DFT results

We ran rev-vdW-DF2 on an ordered monolayer of the phosphonic acid C12H27O3P (R-PO(OH)2 → RPO3* + H2, R = dodecyl) on bare Ni(111) surface (1-molecule cell, 3.85 molecules/nm²) (remark: not checked against measurements; uncertain by about 0.2 μB) and found that its spin moment of the ferromagnetic slab after coating minus that before is 0.6 μB per molecule.